Formula, Space group, System, Functional, Remark, Result
4H-carborundum, -, "gallium replacing silicon, polytype 4H, h site of the Si sublattice, defect charge -1", PBEsol, "from a small supercell, whose images affect the defect strongly", distance between Ga and its 3 nearest C neighbours 1.98 Å; Ga–C bond-stretching stiffness for each of the 3 C atoms closest to Ga 8.6 eV/Å²; separation between gallium and its 4th closest neighboring carbon atom 2.00 Å; k_stretch(Ga–C) for the 4th nearest C 7.8 eV/Å²
cubic carbon (C), "Fd-3m, No. 227", "gallium substitutional, net charge -1 e", HSE06, -, distance between Ga and its 4 nearest C neighbours 1.77 Å; Ga–C bond-stretching stiffness for each of the 4 C atoms closest to Ga 27.8 eV/Å²